DFT results

| formula | space group | case | functional | remark | maximum zone-center phonon frequency (no LO-TO splitting) [cm^-1] |
|---|---|---|---|---|---|
| PbSn₂Se₂Te | P3m1, No. 156 | - | PET-OMAD-S (machine-learned potential) | without LO-TO splitting | 138 |
| Hf₂GeN₄ | I4̄2d, No. 122 | under uniaxial strain of -2.4% in the [001] direction | r²SCAN | without LO-TO splitting | 805 |
| K2NiF4-type Ca2SiO4 | I4/mmm | - | optB86b-vdW | without LO-TO splitting | 735 |
| In₇N₂P₄As | R3m, No. 160 | - | PET-MAD-S 1.6 (machine-learned potential) | without LO-TO splitting | 532 |
| HfTiSe2Te2 | P3m1 | +1% biaxial strain in the (0001) plane | rVV10 | without LO-TO splitting | 257 |
| NiZnSn₂O₆ | R3, No. 146 | - | SevenNet-l3i5 (machine-learned potential) | without LO-TO splitting | 577 |
| CaPdAl₆ | P4/mmm, No. 123 | under biaxial strain of -1.6% in the (001) plane | HISS | without LO-TO splitting | 414 |
| MgSn2S2Se | Immm | - | SevenNet-l3i5 (machine-learned potential) | without LO-TO splitting | 197 |
| Hf2RuN3 | Immm | on the lattice of Hf2NbN3 | PBEsol | without LO-TO splitting | 598 |
| Ti₂InC | P6₃/mmc, No. 194 | under uniaxial strain of -1.5% in the [0001] direction | PET-OMat-S (machine-learned potential) | without LO-TO splitting | 634 |
| LaSc₂H₃At₆ | Cm, No. 8 | - | PET-MAD-S 1.6+D3(BJ) (machine-learned potential) | without LO-TO splitting | 976 |
| D022 TaPd₃ | I4/mmm, No. 139 | under biaxial strain of +1.5% in the (001) plane | HSE06 | without LO-TO splitting | 206 |